Simulation summary

Compound; Symmetry; Case; Method; Remark; Segregation energy to the dislocation with E_F at VBM + 0.34 eV, sign chosen so that positive means attraction [eV]; Segregation energy to the dislocation with E_F at VBM + 2.18 eV, sign chosen so that positive means attraction [eV]
carborundum; F-43m; substitutional Ta on the Si site at the C core of the Lomer edge dislocation, Burgers vector 1/2⟨110⟩, line along ⟨110⟩, glide plane (001), core structure: 5/7 ring, one defect per 12.3 Å of line; HSE06 on r2SCAN geometries; "the same calculation in r2SCAN missed its lab check in Si; the crystal between the cell's cores is strongly sheared"; 1.36; 1.62